MACE-MPA-0 (machine-learned potential) run on ScMn₂Ge₄ [I4/mmm, No. 139] finished: lowest zone-centre optic mode frequency (negative when imaginary) = 59.81 cm^-1
DFT (r2SCAN) run on Ti₅Nb₄Ir [P4/mmm, No. 123] finished: lowest zone-centre optic mode frequency (negative when imaginary) = 42.08 cm^-1
r2SCAN+D3(BJ) run on C₅H₇N₁₁O₆ [P1̄, No. 2], pressure: 1 GPa finished: lowest zone-centre optic mode frequency (negative when imaginary) = 47.97 cm^-1
SevenNet-0 (machine-learned potential) run on Cu₃TeF₈ [C222, No. 21] (remark: doubtful: it relaxed to a cell whose proportions differ from the given one's by over 8%) finished: lowest zone-centre optic mode frequency (negative when imaginary) = -150.2 cm^-1
DFT (r2SCAN) run on SnSiSe [P4/nmm, No. 129] finished: lowest zone-centre optic mode frequency (negative when imaginary) = -35.83 cm^-1
MACE-MPA-0 (machine-learned potential) run on Ti₂Fe₃Co₂ [Cm, No. 8] finished: lowest zone-centre optic mode frequency (negative when imaginary) = 90.41 cm^-1
PET-OMat-S (machine-learned potential) run on Ca₁₀SeSTe₈ [C222, No. 21] (remark: doubtful: it relaxed to a cell whose proportions differ from the given one's by over 8%) finished: lowest zone-centre optic mode frequency (negative when imaginary) = -31.72 cm^-1
PET-OMat-S (machine-learned potential) run on Ga5ScN6 [Pmm2] finished: lowest zone-centre optic mode frequency (negative when imaginary) = 95.06 cm^-1